{"formula": "aqueous [In(C7H5O3)(OH)(H2O)4]⁺ ion", "case": "octahedral, singlet, ligand bound by 1 carboxyl O, protonated at phenolic O; ligand, in any protonation state: salicylate", "xc": "B3LYP-D4/C-PCM with 12 explicit outer waters", "average bond distance between In and the carboxyl O of the ligand [Å]": 2.198, "mean In–OH bond distance [Å]": 2.092, "mean In–O(water) bond distance [Å]": 2.217, "number of H-bonds donated by the solute to the outer waters": 7, "number of hydrogen bonds accepted from outer-sphere water molecules": 4}
{"formula": "aqueous [In(C2HO4)(H2O)6]²⁺", "case": "pentagonal bipyramidal, singlet, ligand bound by 1 carboxyl O, protonated at carboxyl O; ligand, in any protonation state: oxalate", "xc": "B3LYP-D4/C-PCM with 12 explicit outer waters", "average bond distance between In and the carboxyl O of the ligand [Å]": 2.272, "mean In–O(water) bond distance [Å]": 2.260, "number of H-bonds donated by the solute to the outer waters": 12, "number of hydrogen bonds accepted from outer-sphere water molecules": 4}
{"formula": "aqueous [In(C4H5NO4)(H2O)3]⁺", "case": "octahedral, singlet, ligand bound by 1 amine N and 2 carboxyl O; ligand, in any protonation state: L-aspartate", "xc": "B3LYP-D4/C-PCM with 12 explicit outer waters", "average bond distance between In and the carboxyl O of the ligand [Å]": 2.203, "mean coordination bond length ⟨In–N(amine)⟩ [Å]": 2.231, "mean In–O(water) bond distance [Å]": 2.193, "number of H-bonds donated by the solute to the outer waters": 8, "number of hydrogen bonds accepted from outer-sphere water molecules": 4}